Within DD-r²SCANH with spin-orbit coupling, AuAlS2 (R-3m) is found to have a DD-r²SCANH Eg(min. direct) − Eg(fundamental) of 0.41 eV.

CsP3O8 (P1) was studied in DD-r²SCANH with spin-orbit coupling, where its DD-r²SCANH Eg(min. direct) − Eg(fundamental) equals 0.16 eV.

AgTaO3 (R-3c) was studied in DD-r²SCANH with spin-orbit coupling, where its DD-r²SCANH Eg(min. direct) − Eg(fundamental) equals 0.02 eV.

Na5VO4F2 (P21/c) was studied in DD-r²SCANH, where its DD-r²SCANH Eg(min. direct) − Eg(fundamental) equals 0.11 eV.

Within DD-r²SCANH with spin-orbit coupling, SbSBr (Pnma) is found to have a DD-r²SCANH Eg(min. direct) − Eg(fundamental) of 0.13 eV.

Within DD-r²SCANH with spin-orbit coupling, Mo2LuLiO8 (I-4, no. 82) is found to have a DD-r²SCANH Eg(min. direct) − Eg(fundamental) of 0.00 eV.

Ca(HSO4)2·H2O (C2/c) was studied in DD-r²SCANH, where its DD-r²SCANH Eg(min. direct) − Eg(fundamental) equals 0.14 eV.

Within DD-r²SCANH with spin-orbit coupling, RbAl(SeO4)2 (P-3m1) is found to have a DD-r²SCANH Eg(min. direct) − Eg(fundamental) of 0.05 eV.

Within DD-r²SCANH, Ca2CoH5 (I4mm) is found to have a DD-r²SCANH Eg(min. direct) − Eg(fundamental) of 0.04 eV.

Within DD-r²SCANH with spin-orbit coupling, HfRb2OF4 (P4/mmm, no. 123) is found to have a DD-r²SCANH Eg(min. direct) − Eg(fundamental) of 0.00 eV.

Cs2Sr(O2)2 (I-42d) was studied in DD-r²SCANH with spin-orbit coupling, where its DD-r²SCANH Eg(min. direct) − Eg(fundamental) equals 0.18 eV.

Within DD-r²SCANH with spin-orbit coupling, ScSr2O3F (P4/nmm, no. 129) is found to have a DD-r²SCANH Eg(min. direct) − Eg(fundamental) of 0.27 eV.

Si4O9H2 (P2_1, no. 4) was studied in DD-r²SCANH, where its DD-r²SCANH Eg(min. direct) − Eg(fundamental) equals 0.03 eV.

Na2PtS2 (Cmc21) was studied in DD-r²SCANH with spin-orbit coupling, where its DD-r²SCANH Eg(min. direct) − Eg(fundamental) equals 0.49 eV.

Within DD-r²SCANH with spin-orbit coupling, TeOF2 (P4_1, no. 76) is found to have a DD-r²SCANH Eg(min. direct) − Eg(fundamental) of 0.05 eV.

Cu3CsS2 (P-3m1, no. 164) was studied in DD-r²SCANH with spin-orbit coupling, where its DD-r²SCANH Eg(min. direct) − Eg(fundamental) equals 0.31 eV.

Within DD-r²SCANH, Be2CaN2 (I4/mcm, no. 140) is found to have a DD-r²SCANH Eg(min. direct) − Eg(fundamental) of 0.11 eV.

Within DD-r²SCANH, Be2B2O5 (Pna2_1, no. 33) is found to have a DD-r²SCANH Eg(min. direct) − Eg(fundamental) of 0.46 eV.

Within DD-r²SCANH with spin-orbit coupling, elpasolite Rb2NaYF6 (Fm-3m) is found to have a DD-r²SCANH Eg(min. direct) − Eg(fundamental) of 0.00 eV.

CaLi2GeO4 (I-42m, no. 121) was studied in DD-r²SCANH with spin-orbit coupling, where its DD-r²SCANH Eg(min. direct) − Eg(fundamental) equals 0.02 eV.

Within DD-r²SCANH, Mg3SiO4F2 (Pnma, no. 62) is found to have a DD-r²SCANH Eg(min. direct) − Eg(fundamental) of 0.00 eV.

RbAsF6 (R-3m) was studied in DD-r²SCANH with spin-orbit coupling, where its DD-r²SCANH Eg(min. direct) − Eg(fundamental) equals 0.00 eV.

KLiMgTe2 (I-4m2) was studied in DD-r²SCANH with spin-orbit coupling, where its DD-r²SCANH Eg(min. direct) − Eg(fundamental) equals 0.08 eV.

double perovskite ScBa2SbO6 was studied in DD-r²SCANH with spin-orbit coupling, where its DD-r²SCANH Eg(min. direct) − Eg(fundamental) equals 0.06 eV.

BiMgK (P4/nmm, no. 129) was studied in DD-r²SCANH with spin-orbit coupling, where its DD-r²SCANH Eg(min. direct) − Eg(fundamental) equals 0.00 eV.

CoLaH6 (R-3m, no. 166) was studied in DD-r²SCANH with spin-orbit coupling, where its DD-r²SCANH Eg(min. direct) − Eg(fundamental) equals 0.25 eV.

Within DD-r²SCANH with spin-orbit coupling, NbInBa2O6 (Fm-3m, no. 225) is found to have a DD-r²SCANH Eg(min. direct) − Eg(fundamental) of 0.06 eV.

Within DD-r²SCANH, Li3PS4 (Pmc2_1, no. 26) is found to have a DD-r²SCANH Eg(min. direct) − Eg(fundamental) of 0.04 eV.

Al2SiO4F2 (Pnma, no. 62) was studied in DD-r²SCANH, where its DD-r²SCANH Eg(min. direct) − Eg(fundamental) equals 0.00 eV.

Within DD-r²SCANH with spin-orbit coupling, antifluorite Na2Te is found to have a DD-r²SCANH Eg(min. direct) − Eg(fundamental) of 0.00 eV.

Within DD-r²SCANH with spin-orbit coupling, SrLi2SiS4 (I-42m, no. 121) is found to have a DD-r²SCANH Eg(min. direct) − Eg(fundamental) of 0.00 eV.

Within DD-r²SCANH with spin-orbit coupling, BeLiRbF4 (Pna2_1, no. 33) is found to have a DD-r²SCANH Eg(min. direct) − Eg(fundamental) of 0.00 eV.